First-principles data

Compound	Space group	Theory	Result
Ag4Cl3F	Pmmn	r2SCAN	electron mass (along b) 0.32 m_e; electron mass (along a) 0.39 m_e; electron mass (along c) 0.48 m_e
Sr4SbTe2Br	I4/mmm, No. 139	r2SCAN+rVV10	electron mass (in the ab plane) 0.36 m_e; electron mass (along c) 0.39 m_e
Gd4GaSbS9	Aea2, No. 41	r2SCAN	electron mass (along b) 4.9 m_e; electron mass (along c) 5.7 m_e; electron mass (along a) 10 m_e
YCuMo2O8	P1, No. 1	r2SCAN	electron mass (at 22° from [011]) 0.97 m_e; electron mass (at 16° from c) 1.5 m_e; electron mass (at 10° from the normal to the bc plane) 6.9 m_e
Li2PaUN4	I-4m2, No. 119	r2SCAN	electron mass (in the ab plane) 4.5 m_e; electron mass (along c) 4.2 m_e
KAsSe2	Cc	r2SCAN+rVV10	electron mass (along b) 0.64 m_e; electron mass (at 3° from a) 0.87 m_e; electron mass (at 3° from the normal to the ab plane) 1.7 m_e
bismuth iron chromium oxide	R3, No. 146	r2SCAN+U	electron mass (in the ab plane) 11 m_e; electron mass (along c) 6.2 m_e
K3Sc2RhO6	C2/m, No. 12	r2SCAN	electron mass (at 12° from [10−1]) 2.6 m_e; electron mass (along b) 7.2 m_e; electron mass (at 3° from [101]) 13 m_e